{"formula": "(100) monoclinic PtNi₆Zn₂ surface", "sg": "C2/m, No. 12", "case": "film thickness 7.6 Å", "xc": "hybrid DFT (HSE06)", "remark": "doubtful: it includes the strain energy of another functional's geometry", "γ_surf [J/m²]": 1.30}
{"formula": "(010) triclinic LaPd₈In₂ surface", "sg": "P1̄, No. 2", "case": "film thickness 18.5 Å", "xc": "PET-OMat-S (machine-learned potential)", "γ_surf [J/m²]": 1.10}